Calculated properties

r2SCAN+rVV10 shifted to the HSE06 gap run on Br6CaRbY in No. 163 finished: refractive index at 589 nm (across c) = 1.75, refractive index at 589 nm (along c) = 1.74
r2SCAN shifted to the HSE06 gap + SOC run on F2ITl3 in No. 11 finished: refractive index at 589 nm (at 14° from a) = 2.45, refractive index at 589 nm (along b) = 2.45, refractive index at 589 nm (at 23° from c) = 2.54